crystal & space group & case & theory & result \\
\hline
Ti2TaC & P63/mmc & at 5 GPa & r²SCAN+SOC & calculated electronic band gap 0.00 eV \\
KInS & Cmcm & - & DFT-PBEsol & K$_0$ 31 GPa \\
MgIn2Se2Te2 & C2 & -1.2% biaxial strain in the (001) plane & GW (G0W0 from HSE06) & calculated electronic band gap 2.30 eV \\
PtCuO$_4$ & I4$_1$md & - & DFT (r2SCAN) & D(E) averaged from about 0.4 eV below to about 0.4 eV above E$_F$ 0.523 states/eV per atom; spin polarisation in the vicinity of the Fermi level -20.59 %; highest spin moment of any atom 0.499 μ_B \\
ZrMoSe$_2$Te$_2$ & P2/m & - & v2-sregTM & total magnetic moment per atom 0.16 μB/atom \\
C$_8$H$_{12}$S$_4$ & P-1 & at 1.5 gigapascals & r²SCAN+D4 & reciprocal of the direction-averaged inverse hole effective mass 2.021 m₀ \\
Cs2AuSb & Cmcm & - & TASK & effective mass of electrons 0.67 m₀ \\
Ba2AuSe2Br & R-3m & - & DFT-PBEsol & effective mass of electrons 0.55 m₀ \\
MgScPt$_4$Ga$_2$ & Amm2 & - & DFT-PBEsol & formation energy from the elements -0.85 eV/atom \\
Ti$_3$Si$_5$C$_8$ & P3m1 & - & r²SCAN+rVV10 & V/N 11.3 Å^3/atom \\
Pb$_2$TaO$_4$ & I4/mmm & cell parameters taken from Ba$_2$TaO$_4$ & DFT (r2SCAN) & nearest-neighbor distance averaged over all atoms 2.162 angstrom; ⟨d$_{NN}$⟩ (Pb site, 9-fold coordination) 2.896 angstrom \\
Zr$_2$WTiTe$_8$ & C2/m & (100) in-plane biaxial strain of -1.5% & r²SCAN+rVV10 & unit cell dimension a 13.66 angstrom; b-axis length 7.522 angstrom; c lattice constant 6.493 angstrom; ρ 7.141 g/cm3; nearest-neighbor distance averaged over all atoms 2.788 angstrom; shortest center-to-vertex distance in the Zr coordination polyhedron 2.853 angstrom \\